{"formula": "Sc2AsS", "sg": "R-3m", "case": "(10-10) surface, 10.8 Å film", "xc": "DFT-r2SCAN", "mean NN distance [angstrom]": 2.574, "separation of the film's two opposite outermost atomic planes [angstrom]": 10.11, "minimum atomic pair distance r_min [angstrom]": 2.470}
{"formula": "PbSn4SeTe4", "sg": "I4/mmm", "case": "(100) surface, 4.4 Å film", "xc": "DFT-r2SCAN", "mean NN distance [angstrom]": 2.931, "separation of the film's two opposite outermost atomic planes [angstrom]": 4.160, "minimum atomic pair distance r_min [angstrom]": 2.836}